Computed values

Crystal; System; Method; Remark; Result
pristine Ru(0001); "reaction Ru(C6H6)(chd) → Ru(chd)* + C6H6* (Ru(C6H6)(chd) = (benzene)(1,3-cyclohexadiene)ruthenium) at a full inhibitor layer of bis(dimethylamino)dimethylsilane (bound by SiMe2(NMe2)2 → SiC6H17N2* + ½ H2; 1.9 per nm²), simulation cell cross-section 1.57 nm²"; r2SCAN+rVV10; "an unconfirmed saddle; the inhibitors move aside, over an unknown barrier"; "smallest of 7 reacting Ru–C interatomic distances at the saddle point 2.45 Å; reacting Ru-C distance at the transition state, longest of 7 5.00 Å; reacting Ru···Ru separation at the saddle point 2.85 Å"
pristine Cu(111); "reaction Ru(dmbd)(CO)3 → Ru(CO)3* + dmbd* (Ru(dmbd)(CO)3 = tricarbonyl(2,3-dimethylbutadiene)ruthenium) at a full inhibitor layer of 3-hexyne (bound by hexyne → C6H9* + ½ H2; 2.7 per nm²), less one molecule per cell,, simulation cell cross-section 1.48 nm²"; r2SCAN+rVV10; "an unconfirmed saddle; the inhibitors move aside, over an unknown barrier"; "smallest of 4 reacting Ru–C interatomic distances at the saddle point 2.22 Å; reacting Ru-C distance at the transition state, longest of 4 2.92 Å; transition-state Ru–Cu distance (reacting atoms) 3.17 Å; transition-state C–Cu distance (reacting atoms) 2.92 Å"